Simulation summary

r2SCAN with HSE06 band edges gives silicon on the nitrogen site (SiN) in B₉MgN [R-3m, No. 166] (remark: further charges may be stable) a (+/0) level relative to the valence band maximum of 1.05 eV, a (+/0) level's depth below the conduction band minimum of 1.31 eV, a (0/-) level relative to the valence band maximum of 2.13 eV and a (0/-) level's depth below the conduction band minimum of 0.24 eV.
HSE06 predicts that oxygen on the fluorine site (OF) in AcFS [P4/nmm, No. 129] has a (+/-) level relative to the valence band maximum of 0.84 eV and a (+/-) level's depth below the conduction band minimum of 2.07 eV.